Computed values

At the SevenNet-0 (machine-learned potential) level, Ag2MnSiS4 in I-42m shows a bulk modulus of 50 GPa.